[optB86b-vdW] Mo1 Nb1 S4, two-dimensional crystal, in-plane strain ε_xx = ε_yy = +4%: N(E) within ~0.4 eV of E_F = 0.513 states/eV per atom
[MS0] Nb2 S7 Te1 W2 in No. 156, Sc_W (site 2 of 2), site fraction 1/6: N(E) within ~0.4 eV of E_F = 0.505 states/eV per atom
[DFT-HSE06] A15 Mo3Sn in Pm-3n, In substituting for Sn, 1 in 8: N(E) within ~0.4 eV of E_F = 0.454 states/eV per atom
[OFR2] Ga5 Hf1 Ru1 in No. 123, Ti_Hf, site fraction 1/4: N(E) within ~0.4 eV of E_F = 0.379 states/eV per atom
[MS-B86bl] Al1 Ti1 in No. 156, V_Al× (site 2 of 5), 40-atom supercell: N(E) within ~0.4 eV of E_F = 0.836 states/eV per atom
[DFT-HSE06] TaWN in P31m, neutral N vacancy (site 1 of 2), 27-atom cell: N(E) within ~0.4 eV of E_F = 0.356 states/eV per atom
[DFT-r2SCAN] Cr3 Nb6 V1 Zr2 in No. 65: N(E) within ~0.4 eV of E_F = 1.149 states/eV per atom, G_H = 21.93 GPa, aggregate Young's modulus Y (VRH) = 62.89 GPa, max. Γ phonon freq. (computed cell) = 261.0 cm-1, E_mix (ref. Nb2VCr and Nb2ZrCr, both P4/mmm) = 39.44 meV/atom, Poisson's ratio (Voigt–Reuss–Hill average) = 0.434
[DFT-r2SCAN] Zr2Ti3Ge4 in P21/c: N(E) within ~0.4 eV of E_F = 0.586 states/eV per atom
[DFT-PBEsol] In1 Ni5 Te1 in No. 123: N(E) within ~0.4 eV of E_F = 0.614 states/eV per atom
[r²SCAN+rVV10] Fe2 Mg1 Mn1 N1 in No. 123: N(E) within ~0.4 eV of E_F = 0.494 states/eV per atom, near-E_F spin polarization = -70.64 %, largest on-site spin moment = 3.264 Bohr magnetons
[mBEEF] Cu3 Ge2 Sc3 Si1 in No. 157, Au_Cu, site fraction 1/9: N(E) within ~0.4 eV of E_F = 0.216 states/eV per atom
[DFT-r2SCAN] LaIr2Zn2B in P4/mmm, neutral La vacancy, 24-atom cell: N(E) within ~0.4 eV of E_F = 0.341 states/eV per atom
[DFT-r2SCAN] Al3 Ti1 in No. 139, Bi_Ti (site 2 of 2), 12.5% Bi doping: N(E) within ~0.4 eV of E_F = 0.366 states/eV per atom
[r²SCAN+rVV10] Cu2 O4 Y1 in No. 15 (remark: doubtful: the cells may differ in a second way, such as a distortion that only some of them made, so their differences needn't come from the stated change): N(E) within ~0.4 eV of E_F = 0.230 states/eV per atom, near-E_F spin polarization = 88.00 %, largest on-site spin moment = 0.381 Bohr magnetons
[DFT (LDA)] Pt5 Se9 Te1 in No. 1: N(E) within ~0.4 eV of E_F = 0.305 states/eV per atom
[DFT-r2SCAN] As1 Fe1 Mn2 in No. 216, V_Mn× (next to 4 As and 4 Mn), 32-atom supercell (remark: doubtful: the cells may be in different spin or electronic states, so their differences needn't come from the stated change): N(E) within ~0.4 eV of E_F = 0.592 states/eV per atom, near-E_F spin polarization = -15.79 %, total magnetization of the cell = 60.86 Bohr magnetons, largest on-site spin moment = 3.514 Bohr magnetons
[r²SCAN+rVV10] L21 Ni2CuSb: N(E) within ~0.4 eV of E_F = 0.476 states/eV per atom
[DFT-r2SCAN] Ga4 Mn1 Ti1 in No. 123, vanadium-for-titanium substitution, site fraction 1/4 (remark: doubtful: the cells may be in different spin or electronic states, so their differences needn't come from the stated change): N(E) within ~0.4 eV of E_F = 0.426 states/eV per atom, total magnetization of the cell = 3.541 Bohr magnetons
[r²SCAN+SOC] Ti2 W5 in No. 166, Ta_W (next to 6 Ti and 8 W), 2.86% Ta doping: N(E) within ~0.4 eV of E_F = 0.837 states/eV per atom
[vdW-DF2] Mg1 S4 Sc1 Ti1 in No. 74, Hf_Ti, site fraction 1/4: N(E) within ~0.4 eV of E_F = 0.356 states/eV per atom, near-E_F spin polarization = 65.20 %, total magnetization of the cell = 3.752 Bohr magnetons, largest on-site spin moment = 0.975 Bohr magnetons
[HISS] Nb5 Si4 in No. 193: N(E) within ~0.4 eV of E_F = 0.396 states/eV per atom
[DFT-HSE06] Au1 Ni1 Pd1 Zn1 in No. 47 (remark: doubtful: the cell isn't fully relaxed): N(E) within ~0.4 eV of E_F = 0.197 states/eV per atom, near-E_F spin polarization = -7.38 %, G_H = 56.72 GPa, aggregate Young's modulus Y (VRH) = 150.1 GPa, largest on-site spin moment = 0.989 Bohr magnetons, E_mix (ref. Ni2AuZn and Pd2AuZn, both P4/mmm) = -135.3 meV/atom
[BEEF-vdW] Al4 Mo1 Nb1 Ni2 in No. 115, Mo_Al× (next to 4 Al, 2 Mo, 2 Nb and 4 Ni), 32-atom supercell: N(E) within ~0.4 eV of E_F = 0.845 states/eV per atom
[GAM] Nb2 Ta3 in No. 139: N(E) within ~0.4 eV of E_F = 1.377 states/eV per atom